First-principles data

Calculations on a Zn atom (neighbours O at 1.92, 1.95, 1.95 and 2.05 Å; nearest metal Ga at 3.06 Å; 5.05 Å from the defect) at an O vacancy holding one H (charge 0; as H on metal; the missing O was bonded to 4 Zn; nearest metals Zn at 2.0 Å, Zn at 2.0 Å, Zn at 2.1 Å, Zn at 2.3 Å and Zn at 3.5 Å) in amorphous gallium zinc oxide with an atomic Ga:Zn ratio of 1:5 with HSE06 on r2SCAN geometries (remark: not checked against measurements; a learned potential made the glass; it may ionize in a larger cell; the isotropic part lacks core polarization; this form is never the stable one in HSE06) yield an isotropic ⁶⁷Zn hyperfine coupling of 13.2 MHz, a principal ⁶⁷Zn hyperfine value (smallest in size) of 12.4 MHz, a principal ⁶⁷Zn hyperfine value (middle in size) of 12.8 MHz and a principal ⁶⁷Zn hyperfine value (largest in size) of 14.4 MHz.